Task: estimate the SCAN result for Y₂Cl₂I₃Br [P1, #1] (remark: doubtful: it includes the strain energy of another functional's geometry).
Answer: energy of mixing from YClBr2 and YClI2 in the C2/m structure 1.366 meV/atom